* diamond cubic silicon (Fd-3m), interstitial silicon, minimum-energy configuration at every charge state: HSE06 isotropic elastic dipole in charge state +2 with the Fermi level at the VBM (positive for lattice expansion) 7.6 eV